Simulation summary

r2SCAN+rVV10 gives Co₂Si(001) deposited on AlInP₂(100) [zincblende (110)] (remark: this method failed a lab check: work of separation) a work of separation of 2.42 J m-2.

r2SCAN gives a film of Nb₃Au₂ on SiGe(001) an interface energy per unit area of 0.34 J m-2.

r2SCAN+rVV10 predicts that I4/mmm NbPd3(001) on F-43m TiPtGe(100) has a shortest interfacial contact distance of 2.58 Å and a dipole potential step across the interface of 0.25 eV.

r2SCAN gives crystalline Mo3WN4 on amorphous ZrO2 with 7 O/nm² between them (remark: a learned potential made the glass) a vacuum WF of the gate electrode with the dielectric removed of 6.176 eV.

r2SCAN+rVV10 predicts that PtSb(10-10) deposited on K₃OI(100) (remark: this method failed a lab check: work of separation) has a work of separation of 0.94 J m-2.

r2SCAN predicts that a film of TaNi₂ on O-terminated diamond(001) has an interface energy per unit area of -3.68 J m-2.

r2SCAN+rVV10 predicts that monolayer GeS on Mo(110) (remark: the sheet didn't stay whole) has an unrelaxed separation energy per unit area of 4.971 J m-2, an interfacial spacing of 2.047 Å, a work function Φ of the contact of 4.700 eV and a VL shift on addition of the two-dimensional layer of -0.263 eV.

r2SCAN predicts that substitutional As at the SiO₂/Si(001) interface, Si site, graded interface model (1.69 x 10^14 cm^-2) (remark: a nearly equal site gives another shift; energies inside the oxide are probably several eV too high; an idealized interface; this method failed its lab check) has a dopant energy on the O sublattice deep inside SiO₂, relative to the primary interface site of 1.07 eV.